First-principles data

DFT-PBEsol gives Zr8Si (space group I4/mmm) (remark: without LO-TO splitting) a highest phonon wavenumber at q = 0 (without LO–TO splitting) of 264 1/cm.

PBEsol+SOC gives Pt3Rh2Ir2Fe2 (space group Cm) (remark: not the ground state) a net magnetic moment μ of 0.7 μB per atom.

AM05 predicts that zinc on the tin site in BiSn2Pd9 (space group P4/mmm) (site fraction 1/4) (remark: doubtful: it includes the strain energy of another functional's geometry) has a ΔE_sub of 0.7 eV.

HSE12 gives a film, in (010) orientation, of Sn2SrSe3 (≈11-Å-thick layer with the outermost Se substituted by Te, indices in the ordered crystal's lattice basis) a calculated direct band gap of 1.439 eV.

DFT (r2SCAN) predicts that the (100) surface of BaZn2Al5 (space group Immm) (10.6 Å film) has a calculated bandgap of 0.0 eV.

TM predicts that Ba3SbClBr2 (space group P4/mmm) has a V/N of 43 A^3/atom.

PBEsol+D3(BJ) gives a neutral Zn-on-Al antisite (site 2 of 2) in ZnAl2SnO6 (space group R3) (40-atom cell) a net magnetic moment of the simulation cell (spin only) of 0.953 μ_B and a maximum local spin moment of 0.069 μ_B.

r2SCAN+rVV10 predicts that the (0 0 1) face of Ta2ZrC3 (space group I4/mmm) (13.5 Å thick film) has a WF of 3.7 eV.